DFT results

Crystal & Space group & Functional & Volume per atom [A^3/atom] \\
\hline
rhombohedral Sc6TaTe7I7 & R32 & r2SCAN+D4 & 35 \\
orthorhombic LiSr2CuAs2 & Pmmn & r2SCAN+rVV10 & 23 \\
orthorhombic Zr3NbMoMnGe3 & Pmn21 & r2SCAN meta-GGA & 18 \\
tetragonal Ru2Al2Si & I4mm & r2SCAN meta-GGA & 13 \\